Computed values

## rhombohedral Ti₂ScNaO₆ (R3), same cell size and shape as NaScPb₂O₆
TASK results
me*: 2.61 mₑ

## delafossite copper gallium oxide, under uniaxial strain of -0.75% in the [11-20] direction
r2SCAN results
me*: 0.48 mₑ

## hexagonal CHCl₃ (chloroform) (P6₃), under an applied pressure of 3 GPa
TASK results
me*: 1.83 mₑ

## orthorhombic BAlN₂ (Pca2₁), (001) in-plane biaxial strain of +3%, no out-of-plane cell relaxation
TPSS results
me*: 0.65 mₑ

## monoclinic SnTa₂O₆ (C2/m), (001) in-plane biaxial strain of -2.4%, no out-of-plane cell relaxation
PBEsol results
me*: 0.87 mₑ

## monoclinic SrAl₂O₄ (strontium aluminate) (P2₁/m)
PBEsol results
remark: doubtful
me*: 0.43 mₑ

## monoclinic Al₂SrBaF₁₀ (C2)
LDA results
me*: 0.54 mₑ

## trigonal ZnCdSr₂O₂Se₂ (P3m1), same cell size and shape as Sr₂CdZnO₂S₂
HSE06 results
me*: 0.23 mₑ

## HfGe2Si3N8 (Pm)
r2SCAN results
me*: 0.41 mₑ

## rhombohedral ordered AlAs₀.₇₅Sb₀.₂₅ (R3m), under uniaxial strain of +2% in the [0001] direction
PBEsol results
me*: 0.32 mₑ

## PbMg7S6Se2 (P3m1), on the lattice of CdMg7S6Se2
HSE06 results
me*: 1.15 mₑ

## fcc Ar (Fm-3m), +1.6% biaxial strain in the (111) plane, other dimensions held
SCAN+rVV10 results
me*: 0.54 mₑ
expt.: unstrained Ar (solid, Fm-3m): electron mass 0.5 m_e (from Wannier series of Xe impurity, impurity exciton spectra)